Simulation summary

GaIn2AlP3Sb (Pm, No. 6) by SevenNet-0 (machine-learned potential) -> volume per atom 26 Å³/atom
SnTi2Ca2O8(110) (C2/m, No. 12), 10.5 Å film by DFT-r2SCAN -> surface energy 1.0 J/m²
Al4NiPtRu2 (P4mm, No. 99) by DFT-PBEsol -> lowest zone-center optical phonon frequency (negative if imaginary) 78.31 cm^-1
HfSHBr (R3m) by MS1 -> direction-averaged hole mass mh (harmonic mean) 0.932 m0
NiPdCo4 (P-6m2, No. 187) by PET-OMat-S (machine-learned potential) -> volume per atom 12 Å³/atom
Ba4Se2IBr (P2/m), neutral I vacancy, 32-atom cell by rMS-RPBEl -> density of electronic states g(E) within roughly 0.4 eV on either side of the Fermi level 0.471 states/eV per atom
Al6PAs5(100) (C2, No. 5), 12.0 Å film by DFT-r2SCAN -> calculated minimum direct band gap 1.442 eV
AlZn2Au2(110) (Cmc2_1, No. 36), 12.5 Å film by DFT-PBEsol -> density of electronic states g(E) within roughly 0.2 eV on either side of the Fermi level 0.258 states/eV per atom
ZnMgSiGeO6 (Cm, No. 8) by DFT-r2SCAN -> electron effective mass 0.32 m0
Pb7Se3Te4 (P1, No. 1), Vac_Te⁰ defect (site 3 of 4), 42-atom cell, from the pure elements by r2SCAN+SOC (remark: doubtful: it includes the strain energy of another functional's geometry) -> ΔEf 2.0 eV
AgPt8 (P-31m, No. 162) by MS1 -> density of electronic states g(E) within roughly 0.2 eV on either side of the Fermi level 1.400 states/eV per atom
RhIrMnTa (I-4m2, No. 119), Mn_Rh⁰ defect, 32-atom cell by DFT-HSE06 -> density of electronic states g(E) within roughly 0.4 eV on either side of the Fermi level 0.396 states/eV per atom, spin polarization around the Fermi energy -2.13 %, net spin magnetisation per cell 3.568 μ_B, largest on-site spin moment 4.194 μ_B
Hf6Sb2As(10-10) (P-62m, No. 189), 19.4 Å film by DFT-HSE06 (remark: doubtful: the cells may differ in a second way, such as a distortion that only some of them made, so their differences needn't come from the stated change) -> density of electronic states g(E) within roughly 0.2 eV on either side of the Fermi level 0.456 states/eV per atom
SrMo6PS7 (P1), close pair by HSEsol (remark: doubtful: the cells may differ in a second way, such as a distortion that only some of them made, so their differences needn't come from the stated change) -> density of electronic states g(E) within roughly 0.4 eV on either side of the Fermi level 0.192 states/eV per atom
Ca2HgI4 (R-3m) by DFT-HSE06 -> electron effective mass 0.76 m0
Y5Si3 (Fmmm, No. 69), Al_Si defect (10-fold site), 1 in 12 by DFT-PBEsol -> substitution energy E_sub 0.9 eV
Hf4Sb2AsP (P-3m1, No. 164) by DFT-r2SCAN -> unit cell dimension a 3.852 angstrom, lattice parameter c 13.13 angstrom, calculated density 10.47 g/cm³, average nearest-neighbor distance 2.692 angstrom, minimum interatomic distance 2.584 angstrom
Nb2WS4Se2 (Cm), sheet, 1 layer by r2SCAN+D3(BJ) -> density of electronic states g(E) within roughly 0.2 eV on either side of the Fermi level 0.640 states/eV per atom
Ta4Ga2C (Pbam), (100) surface, 3.6 Å film by DFT-PBEsol -> electron work function 4.2 eV
Cu3Zr5 (P4/mmm, No. 123) by DFT-r2SCAN -> unit cell dimension a 3.209 angstrom, lattice parameter c 14.59 angstrom
SnGe6Se3Te4 (Cm, No. 8), H_i⁰ defect, 56-atom cell by DFT-r2SCAN -> max. displacement of host atoms 0.621 angstrom
Sr5N2Se2 (C2/m), (100) surface, 11.5 Å film by DFT-HSE06 -> calculated minimum direct band gap 1.723 eV
BaAg2Sb2 (P4/nmm), (110) surface, 9.5 Å film by DFT-r2SCAN -> average nearest-neighbor distance 2.943 angstrom, slab thickness d between the centres of the outermost atoms 7.572 angstrom, minimum interatomic distance 2.775 angstrom
Co2Ge3O8 (C2/m, No. 12) by DFT-PBEsol -> largest on-site spin moment 2.472 μ_B